cubic TeZn (F$\bar{4}$3m), 30° Shockley partial dislocation, Burgers vector 1/6⟨112⟩, line along ⟨110⟩, glide plane (111), core structure: glide set, unreconstructed, dipole array with cores 20 Å apart; HSE06 on r2SCAN geometries (remark: this method missed its lab check); highest occupied electronic state of the two cores, referenced to the bulk valence band edge (bulk E$_g$ = 2.24 eV) 0.64 eV; lowest unoccupied level relative to the bulk VBM (over both cores, bulk band gap 2.24 eV) 2.08 eV
low-density amorphous InGaZnO$_4$ (5.24 g/cm³), H atom (of a hydroxyl; nearest O at 0.968 and 2.02 Å; its O has Ga at 1.87 Å (which has 4 O), Zn at 2.01 Å (5 O)) at interstitial H (charge -1; as a hydroxyl; nearest metals Ga at 2.4 Å, Zn at 2.5 Å, Ga at 2.6 Å, Zn at 2.6 Å and Zn at 3.0 Å); DFT-r2SCAN (remark: such values missed their lab check, which had only other elements; a learned potential made the glass; metals trap two of the electrons, and in HSE06 such forms are almost never as stable as charge +1; includes a lasting rearrangement of the glass); ²H QCC (C_Q) 0.280 MHz; η (EFG) 0.06
4H-CSi (P6$_3$mc), fluorine–fluorine complex (F$_\text{i}$–F$_\text{i}$), 4H polytype, charge -1, spin 1/2, about Cs symmetry, nucleus: C with 4 Si at 1.85 to 1.89 Å, 2.7 Å from the atom with the most spin; r2SCAN on HSE06 geometries (remark: this charge is never the stable one); spin density integrated over the atom's Voronoi cell 0.014 electrons
Si(001)-(2×1):H surface with SB steps of the rebonded type, bare only at the reaction site, reaction GeH4(g) → GeH3* + H* (dissociative adsorption) at two neighbouring rebonded atoms at a step's foot (bare Si and bare Si), 4.73 nm² cell; transition-state theory on HSE06-D3(BJ)//r2SCAN+rVV10 (remark: r2SCAN+rVV10 missed its lab check on barriers); base-10 logarithm of the per-site rate (s⁻¹, per free site) of barrier crossing from the gas at 1 Torr and 400 °C 4.3; base-10 logarithm of the per-site rate (s⁻¹, per free site) of barrier crossing from the gas at 1 Torr and 600 °C 4.0; base-10 logarithm of the per-site rate (s⁻¹, per free site) of barrier crossing from the gas at 1 Torr and 800 °C 3.9; base-10 logarithm of the per-site rate (s⁻¹, per free site) of barrier crossing from the gas at 1 Torr and 1000 °C 3.8
Re(0001) with 1.0 Br per nm² on its terrace, etch step *ReBr + *Br → ReBr2(g) (the Re is an adatom, and takes Br from the terrace), 1.05 nm² cell; r2SCAN+rVV10 (remark: not checked against measurements; a higher saddle may lie on the way; the open-shell product is less sure); maximum energy climb along the path through desorption, from any state to a later one 6.33 eV
amorphous indium gallium zinc oxide with an atomic ratio of In:Ga:Zn = 5:1:6, Ga atom (bonded to 5 O at 1.81 to 2.09 Å), defect-free, quenched sample 4; r2SCAN with semicore states (remark: such values missed their lab check; a learned potential made the glass); ⁷¹Ga C_Q 10.8 MHz
normal Si-O bond near the interface of a-La$_2$O$_3$ on a-SiO$_2$, 2.7 Å into the amorphous SiO2 from interface 1, total charge 0, reaction: Si-O + a free H atom → Si• + H-O; LC-ωPBE (remark: one path at one site in one model; an end point may not be fully relaxed; may include a change elsewhere in the stack; not checked against measurements); energy of the initial state relative to the neutral site alone and a free H atom 0.27 eV
BH$_3$ + NH$_3$⁺ product channel in the gas-phase dissociation of BH$_3$(NH$_3$)⁺; ωB97M-V//ωB97X-D3(BJ) (remark: not checked against measurements); dissociation energy at 0 K 2.12 eV
an isolated pair of neutral Fe and I atoms, lowest electronic state found, head-on collision, by centre-of-mass energy; scalar-relativistic CCSD(T) (remark: not checked against measurements); distance of closest approach r$_0$ at E = 1 eV 1.948 angstrom; distance of closest approach r$_0$ at E = 3 eV 1.807 angstrom; distance of closest approach r$_0$ at E = 10 eV 1.620 angstrom; distance of closest approach r$_0$ at E = 30 eV 1.393 angstrom; distance of closest approach r$_0$ at E = 300 eV 0.870 angstrom; distance of closest approach r$_0$ at E = 1000 eV 0.622 angstrom
dissociative (e,2e) reaction of gas-phase GaClI leading to neutral GaI and the Cl⁺ ion; ωB97M-V//ωB97X-D3(BJ) (remark: not checked against measurements); 0 K thermochemical threshold energy 15.15 eV
1T-IrTe$_2$, r2SCAN structure; LAK (remark: without dispersion, so weakly bound layers or chains may lie too far apart); ballistic conductance per unit area across the (0001) plane 0.418 ×10¹⁵ S/m²; ballistic conductance per unit area across the (10$\bar{1}$0) plane 0.600 ×10¹⁵ S/m²; ballistic conductance per unit area across the (11$\bar{2}$0) plane 0.596 ×10¹⁵ S/m²; ballistic conductance per unit area across the (10$\bar{1}$1) plane 0.552 ×10¹⁵ S/m²
clean (110) surface of tungsten, reaction [C5HF6O2]* + Mo(CO)6 → [C5HF6O2]Mo(CO)5* + CO at a full inhibitor layer of hexafluoroacetylacetone (enol) (bound by Hhfac → C5HO2F6* + ½ H2; 2.0 per nm²), 1.48 nm² cell; optB88-vdW//r2SCAN+rVV10 (remark: not checked against measurements; the top may be a constrained point on the way into the layer); apparent activation energy relative to the separated reactants 0.35 eV
HfO$_2$ in the tetragonal P42/nmc phase with 6.25% yttrium and 6.25% tantalum substitution on the cation sublattice, clamped to the polar phase's (001) plane at 0% biaxial strain, in its own lowest orientation, one quasi-random Hf28Y2Ta2O64 cell; r2SCAN+rVV10 (remark: not checked against measurements; the tetragonal cell is distorted, and is tetragonal only on average); shortest lattice parameter of the pseudocubic cell 5.030 angstrom; median of the three pseudocubic lattice parameters 5.077 angstrom; pseudocubic long-axis length 5.239 angstrom
gaseous [GaF3]2, name: gallium trifluoride dimer; ωB97X-D3(BJ); zero-point vibrational energy 0.396 eV; lowest vibrational frequency in the harmonic approximation 33 cm-1; harmonic wavenumber of the highest-frequency mode 773 cm-1
amorphous-phase SiO$_2$, one CH4 molecule, at one cell's bottleneck, in a ring of 9 Si and 9 O atoms, centred 2.05 Å from the nearest atom of the undisturbed glass, closest contact H to O 1.96 Å, at the transition state; r2SCAN+rVV10 (remark: a learned potential made the glass); molecular Bader charge 0.01 e; largest bond distance within the molecule 1.085 angstrom; displacement of the most displaced atom of the amorphous host 0.64 angstrom; glass-network distortion energy ΔE$_{dist}$ 0.84 eV
gas-phase reaction Zn(C$_2$H$_5$)$_2$ + HCl → Zn(C$_2$H$_5$)Cl + C$_2$H$_6$; transition-state theory with Eckart tunneling on PBE0-D3(BJ)//ωB97X-D3(BJ) (remark: the same calculation in ωB97M-V missed its lab check on rates); common logarithm of the high-pressure limiting rate coefficient in cm³ molecule⁻¹ s⁻¹ at 100 °C -14.5; common logarithm of the high-pressure limiting rate coefficient in cm³ molecule⁻¹ s⁻¹ at 200 °C -14.3; common logarithm of the high-pressure limiting rate coefficient in cm³ molecule⁻¹ s⁻¹ at 300 °C -14.0; common logarithm of the high-pressure limiting rate coefficient in cm³ molecule⁻¹ s⁻¹ at 400 °C -13.9